triclinic Ca8Cr7F40Sb [No. 2] | r2SCAN+U (remark: the magnetic order is undecided) | magnetization M 0.1 μ_B/atom
tetragonal La2O5Re [No. 87] | DD-r2SCANH with spin-orbit coupling | DD-r2SCANH minimum direct gap minus fundamental gap 0.01 eV
L12 Pt3Sn [Pm-3m] | DFT (r2SCAN) | theoretical energy band gap 0.0 eV
rhombohedral Fe3IrSi4 [No. 146] | DFT (r2SCAN) | V/N 12 Å³ per atom
cubic O4Sc2Zn [No. 227] | DFT (r2SCAN) | V/N 12 Å³ per atom
rhombohedral MgZr2 [No. 166] | r2SCAN+rVV10 | heat of formation 0.1 eV atom⁻¹
B1 HfN | DFT (LDA) | magnetization M 0.0 μ_B/atom
orthorhombic Mn2Nd [No. 40] | DFT (r2SCAN) | heat of formation 0.0 eV atom⁻¹
δ1-MoN, (30-31) face | DFT (r2SCAN) | surface energy σ 1.8 J/m2
orthorhombic NiPdSi2 [No. 31], (101) face, non-spin-polarized | DFT (r2SCAN) | surface energy σ 1.4 J/m2
tetragonal Al4Ca [No. 139], (103) face | r2SCAN+rVV10 | surface energy σ 0.9 J/m2
tetragonal GaHf2 [No. 140], (321) face | DFT (r2SCAN) | surface energy σ 2.1 J/m2